At the rSCAN level, Ge2ScSbTe5 (space group Cm, no. 8) (remark: doubtful: it includes the strain energy of another functional's geometry) shows a heat of formation of -0.40 eV atom⁻¹.
At the DFT (LDA) level, Cd2Zn3S3Se2 (space group R3m) shows a heat of formation of -0.71 eV atom⁻¹.
At the DFT (PBEsol) level, CsCl-type InTe shows a heat of formation of -0.10 eV atom⁻¹. In the lab, InTe (I4/mcm) shows a formation enthalpy of -17.2 kcal/mol (298 K).
According to MACE-MPA-0 (machine-learned potential), Fe2PdPt3Ni2 (space group Pmmm, no. 47) has a heat of formation of -0.18 eV atom⁻¹.
According to vdW-DF-cx, rhombohedral CsPbF3 has a heat of formation of -2.72 eV atom⁻¹.
At the PBE+U level, K3Mn2SbO6 (space group C2/m, no. 12) shows a heat of formation of -1.95 eV atom⁻¹.
At the PBE+U level, Eu6Ni16Si7 (space group Fm-3m) shows a heat of formation of -0.36 eV atom⁻¹.
According to LAK, ordered Mg0.75Cd0.25F2 (space group C2/m, no. 12) (remark: doubtful: it includes the strain energy of another functional's geometry) has a heat of formation of -3.60 eV atom⁻¹.
According to PET-OMat-S (machine-learned potential), Li3La (space group Fm-3m, no. 225) has a heat of formation of 0.19 eV atom⁻¹.
At the DFT (LDA) level, SnPb3Se2Te2 (space group Pm) (remark: doubtful: it includes the strain energy of another functional's geometry) shows a heat of formation of -0.37 eV atom⁻¹.
At the LAK level, In3GaTeSe3 (space group P3m1) (remark: doubtful: it includes the strain energy of another functional's geometry) shows a heat of formation of -0.60 eV atom⁻¹.
At the PET-OMat-S (machine-learned potential) level, TiIrCoAl (space group Pmmm, no. 47) shows a heat of formation of -0.73 eV atom⁻¹.